DFT (r2SCAN) predicts that niobium at the silicon position (NbSi) in 4H-SiC (4H polytype, charge +1, on the Si site with 4 C at 1.88 to 1.89 Å, atom: C with 4 Si at 1.90 to 1.93 Å, 3.0 Å from the defect) has a Bader charge of C (ground state) of -2.72 e and a change in the Bader charge of C (from the perfect crystal) of 0.01 e.
rev-vdW-DF2 gives CH3CN adsorbed on the Mo (110) facet (remark: this method missed its lab check on binding energies) a harmonic free energy of adsorption at 10 Pa (200 °C) of -1.94 eV, a harmonic free energy of adsorption at 10 Pa (300 °C) of -1.68 eV and a harmonic free energy of adsorption at 10 Pa (400 °C) of -1.42 eV.
r2SCAN on r2SCAN+rVV10 geometries predicts that an N atom (in C7H12HfNO; bonded to 2 C and Hf) of the adsorbed product of the step O-Hf(C5H5)(NMe2)2* + H2O → O-Hf(C5H5)(NMe2)(OH)* + HNMe2 (earlier: HfCp(NMe2)3 binds at O-H and loses NMe2 as HNMe2) on OH-terminated α-cristobalite SiO2(101) bearing 4.9 single Si–OH groups per square nanometer (adsorption density 0.61 nm⁻²) (remark: the product may have lower forms) has a Bader charge of N (ground state) of -1.30 e, a Bader charge of N (with the core hole, counting its charge) of -1.21 e and an adsorbate's gain of Bader electrons with the core hole (which overstates the charge transfer) of 0.11.
B3LYP-D4/C-PCM gives the second transition state in the aqueous cleavage of the Si-O bond of Si(OH)2-O in the ring Si(OH)2O(SiH2O)4 (a cluster model of SiO2) by water (helped by H3PO4) (3 further explicit waters, etchant at 1 mol/L, associative path; at this point: H transfer) a Si-O distance (bond to the leaving group) of 1.831 Å and a magnitude of the imaginary frequency of 420 cm-1.
RPBE//rev-vdW-DF2 predicts that rhombohedral NiF3 (space group R-3) (remark: not checked against measurements; open d shells are described poorly without a U) has a harmonic enthalpy of formation at 298 K (from solid Ni and F2 gas at 1 bar) of -1.459 eV/atom.
DFT (r2SCAN) predicts that a Zn atom (bonded to 4 O; 3.98 Å from the defect) at an O vacancy holding one H (charge -1; as H on metal; the missing O was bonded to 1 In and 3 Zn; nearest metals Zn at 1.8 Å, Zn at 2.2 Å, In at 2.3 Å, Zn at 2.5 Å and Zn at 3.1 Å) in amorphous In-Zn oxide (In:Zn = 1:5) (remark: not checked against measurements; a learned potential made the glass; it may ionize in a larger cell; metals trap two of the electrons, and in HSE06 such forms are almost never as stable as charge +1; without the cell's charged background, about 0.2 eV higher per unit of positive charge; with the core hole its sign may differ) has an initial-state Zn 1s binding-energy shift (relative to its element's mean in the defect-free film) of 0.30 eV and an initial-state Zn 1s binding-energy shift (relative to the same atom without the defect) of -0.02 eV.
DFT-LDA predicts that the AbBcA BaCcB structure of bilayer α-In2Se3 with octahedral sides in and tetrahedral sides out (εxx = εyy = -1%, atomic planes listed from the bottom, A/B/C for anions and a/b/c for cations) (remark: not checked against measurements; a layer's own planes slip at some shifts, so it may keep its form only by symmetry) has an interlayer spacing between the facing atomic planes of 2.818 Å, an electrostatic potential step (vacuum above minus below) of 38.2 mV, an interlayer shear mode of rigid layers of 13.4 cm-1, an interlayer breathing mode of rigid layers of 23.1 cm-1 and a mean electrostatic potential at the upper layer's atoms minus the lower's of 38.8 mV.
DFT-LDA predicts that rutile TiO2 with 1 Pb for Ti and 1 O vacancy in 16 formula units (lowest arrangement found, stress-free, space group Cm, the ideal rutile cell's axes a ≤ b) (remark: not checked against measurements; the rutile cell is partly reconstructed; the rutile cell can't hold a distortion that may lower it; the cell is polar, so this may be a frozen ferroelectric's response; undoped rutile TiO2 comes out much too soft; includes local shifts around the defects) has an ionic polarization from formal charges of 11.4 μC/cm².
optB88-vdW//rev-vdW-DF2 gives dissociation of adsorbed CH3CH(CH3)OH into adsorbed CH3CH(CH3)O and an adsorbed H atom on Al-terminated γ-TiAl(110) (remark: not checked against measurements) a reaction energy (each species adsorbed separately) of -1.29 eV.
scalar-relativistic r2SCAN gives the He + Ba system (two neutral atoms in free space) (lowest electronic state found, unrestricted calculation) an expectation value of S² (2.4 Å apart) of 0.00, an expectation value of S² (2.6 Å apart) of 0.00, an expectation value of S² (2.8 Å apart) of 0.00, an expectation value of S² (3 Å apart) of 0.00, an expectation value of S² (3.25 Å apart) of 0.10 and an expectation value of S² (3.5 Å apart) of 0.20.
CCSD(T)//ωB97X-D3(BJ) predicts that the gas-phase dissociative electron attachment e⁻ + AuMe(N2) → AuMe⁻ + N2 (remark: not checked against measurements) has a thermochemical threshold energy at 0 K of -0.04 eV.
hybrid DFT (HSE06) predicts that diffusion of indium-site lanthanum via indium vacancies in cubic In2O3 (path: the lowest for long-range travel, charge -3) (remark: a rival form or path lies close; not checked against measurements) has a lowest principal value of the saddle's elastic dipole less the ground state's orientation average (positive if it expands the crystal) of -2.5 eV, a middle principal value of the saddle's elastic dipole less the ground state's orientation average (positive if it expands the crystal) of 4.6 eV and a highest principal value of the saddle's elastic dipole less the ground state's orientation average (positive if it expands the crystal) of 10.9 eV.
CCSD(T)//ωB97X-D3(BJ) gives gas-phase SiH2(OH)2 fragmenting into SiH(OH)2 and atomic hydrogen (remark: not checked against measurements) a bond dissociation energy at 0 K of 4.05 eV.
DFT (PBEsol) predicts that Sn-substituted rutile TiO2 (1 Sn_Ti per 8-f.u. cell) (P1 structure, (101) film constrained to the SnO2 lattice, directions refer to the ideal rutile unit cell) (remark: the same calculation in PBEsol on the r2SCAN+rVV10 structure missed its lab check; for one orientation of the dopants) has an optical permittivity along a of 5.97, an optical permittivity along b of 5.93 and an optical permittivity along c of 7.64.
PBE0-D3(BJ)/SMD//B3LYP-D4 gives the aqueous oxidation of the Si-H bond of Si(SiH3)(PH2)(OH)-H (a cluster model of silicon with phosphorus) by H2O2 (3 additional explicit water molecules, 1 M etchant, stepwise oxidation) (remark: this method missed its lab check; in ωB97M-V/SMD it lies below a neighboring minimum, so is no barrier from that side) a Gibbs energy of the first transition state relative to the separated reactants (Si-O forms and H transfer, 25 °C) of 67.5 kJ/mol.
PBE0-D3(BJ)/SMD//B3LYP-D4 predicts that OH⁻ attack on a Si(OSiH3)3-OSiH3 cluster representing SiO2 with Si–O bond rupture in aqueous medium (3 additional explicit H₂O, etchant at 1 mol L⁻¹, associative reaction path) (remark: this method missed its lab check) has a Gibbs energy of the reactant complex relative to the separated reactants (25 °C) of 43.6 kJ/mol, a Gibbs energy of the first transition state relative to the separated reactants (Si-O forms, 25 °C) of 63.3 kJ/mol, a Gibbs energy of the intermediate relative to the separated reactants (adduct, 25 °C) of 13.2 kJ/mol, a Gibbs energy of the second transition state relative to the separated reactants (Si-O breaks, 25 °C) of 36.2 kJ/mol and a Gibbs energy of the product complex relative to the separated reactants (25 °C) of -9.8 kJ/mol.
RPBE//rev-vdW-DF2 gives AlCl adsorbed on the Ni (111) facet (remark: the same calculation in rev-vdW-DF2 missed its lab check) an adsorption energy (negative if bound) of -2.49 eV and a formation energy (against Al(s), HCl(g) and H2(g)) of -2.16 eV.
DFT (r2SCAN) predicts that C interstitial at the perfect screw dislocation in cubic Si (space group Fd-3m) (Burgers vector 1/2⟨110⟩, line along ⟨110⟩, core structure: glide set, reconstructed with a double period, one defect per 15.4 Å of line) (remark: this method missed its lab check) has a binding energy to the dislocation (positive if they attract, Fermi level 0.21 eV above the valence band) of 2.17 eV and a binding energy to the dislocation (positive if they attract, Fermi level 0.57 eV above the valence band) of 2.17 eV.
transition-state theory on rev-vdW-DF2//r2SCAN+rVV10 predicts that the reaction O-H* + HfI4 → O-HfI3* + HI at a full inhibitor layer of trimethoxy(propyl)silane (bound by Si(nPr)(OMe)3 + H* → SiC5H13O2* + CH4O; 2.5 per nm²) on amorphous HfO2 with 6.7 OH/nm² (1.19 nm² supercell, gas pressure 10 Pa) (remark: not checked against measurements; an unconfirmed saddle; one patch of a glass that a learned potential made; the separated products may be too high; with estimated vibrations) has a log10 of the net rate per site in s⁻¹, ignoring competing reactions (150 °C) of -9.6, a log10 of the net rate per site in s⁻¹, ignoring competing reactions (250 °C) of -8.2 and a log10 of the net rate per site in s⁻¹, ignoring competing reactions (350 °C) of -7.1.
DFT (r2SCAN) predicts that an O atom (bonded to 1 In and 2 Zn at 1.89 to 2.07 Å) in amorphous In-Ga-Zn-O (In:Ga:Zn = 2:1:1) (sample 7, generated by quenching, no defect introduced) (remark: such values missed their lab check; a learned potential made the glass) has a quadrupole coupling C_Q of ¹⁷O of 2.76 MHz and a field-gradient asymmetry η of 0.74.
DFT (PBEsol) predicts that the Rh vacancy on fcc Rh(210) (in a larger cell of 180 sites, ideal cut) (remark: the same calculation in r2SCAN missed its lab check on pure metals' adatoms; this ideal face wouldn't be stable in equilibrium) has a migration barrier (along [001]) of 1.25 eV and a migration barrier (across [001]) of 1.25 eV.
r2SCAN+rVV10 gives Cu_1 on W(211) (remark: this method missed its lab check on barriers; the program warned about an electronic state; the slab's magnetism may be an artefact) a hopping diffusion barrier in the easiest direction of 0.368 eV and a hopping diffusion barrier in the second easiest direction of 0.936 eV.
DFT (r2SCAN) gives an interstitial O2 molecule in amorphous In-Ga-Zn oxide (In:Ga:Zn = 1:4:1) (charge -2, as a peroxide ion, with O bonded to Zn at 2.07 Å, Ga at 2.16 Å, and O bonded to Zn at 2.04 Å, Zn at 2.19 Å, In at 2.35 Å) (remark: a learned potential made the glass) a O-O bond length of 1.492 Å, a highest harmonic wavenumber of the defect's atoms, with the host held of 832 cm-1 and a mean Bader charge of that O of -0.71 e.
CCSD(T)//ωB97X-D3(BJ) gives gaseous InCl3(CO) (name: carbonyltrichloroindium) (remark: not checked against measurements) a vertical ionization energy of 11.60 eV, an adiabatic ionization energy of 10.72 eV and a vertical electron affinity of 0.53 eV.